Computed values

When the recoil ejection of F from the surface of (0001) surface of ruthenium, initially bare, with 4.0 fluorine atoms added per square nanometer (outward normal impulse on the fluorine atom, bound to the surface via 3 ruthenium neighbors and recessed 0.01 Å from the highest atom, 0.76 nm² simulation cell at 0 K) is calculated with r²SCAN molecular dynamics (remark: not checked against measurements; the fragment may still share charge with the slab where its flight was stopped), the outward E_kin of F after escape (estimate for 4.32 eV recoil) is 0.12 eV.